First-principles data

ScSb$_{3}$Se$_{6}$ (space group R-3m), R3m ordering, 0% unlike pairs | r²SCAN+rVV10 | relative energy vs. the R3m ordering with 17% heteroatomic pairs 1.405 meV/atom